{"formula": "LaYIrZn", "sg": "F-43m, cubic", "case": "recoil-free γ-ray resonance absorption by iridium-193", "xc": "r²SCAN", "δ_IS (Ir, rel. to Ir metal) [mm/s]": 1.74, "electric quadrupole splitting at the iridium nucleus [mm/s]": 0.00}
{"formula": "Ba2Ni2Ga", "sg": "C2/c, monoclinic", "xc": "r²SCAN", "mean Bader charge on barium atoms [e]": 1.06, "mean Bader charge on nickel atoms [e]": -0.82, "mean Bader charge on gallium atoms [e]": -0.47}